## PbSb2O6 in P-31m
r²SCAN+rVV10 results
theoretical density: 6.95 g/cc
formation energy ΔEcp relative to the most competing phases: -64 meV per atom
energy of cohesion: 4.47 eV/atom

## K2Cd2SnP in Pmma
r²SCAN results
theoretical density: 4.24 g/cc
formation energy ΔEcp relative to the most competing phases: 78 meV per atom
energy of cohesion: 2.04 eV/atom
Fermi-level density of states: 0.30 per eV per atom

## Be2BrF3 in Ima2
r²SCAN results
net magnetization: 0.0 μ_B/atom

## ordered Ga0.5Al0.5As in R3m
r²SCAN results
high-frequency dielectric constant ε∞: 9.68

## Ba2MgCl6 in C2/m
LDA results
TD-DFT optical penetration depth δp at λ = 30.4 nm: 124.1 nm
TD-DFT optical penetration depth δp at λ = 58.4 nm: 7.6 nm
R(30.4 nm) from TDDFT: 0.52 %
R(58.4 nm) from TDDFT: 15.7 %
1/e absorption depth at 30.4 nm normalised to that at 58.4 nm: 16.4

## BaPdCd in P6_3/mmc
r²SCAN results
theoretical density: 6.72 g/cc
formation energy ΔEcp relative to the most competing phases: 22 meV per atom
energy of cohesion: 2.94 eV/atom
Fermi-level density of states: 0.41 per eV per atom

## CaGaSiH in P4/nmm
r²SCAN results
theoretical density: 3.41 g/cc
formation energy ΔEcp relative to the most competing phases: 96 meV per atom
energy of cohesion: 3.36 eV/atom
Fermi-level density of states: 0.18 per eV per atom

## Mo3Al8 in C2/m
PBEsol, quasi-harmonic to first order results
αL (directional mean, 300 K, PBEsol): 8.5 ppm/°C
average linear thermal expansion coefficient from 300 to 1000 K calculated with PBEsol: 9.3 ppm/°C
average Grüneisen parameter at 300 K (PBEsol): 1.54
(∂P/∂T)_V at 300 K from PBEsol: 3.71 MPa/K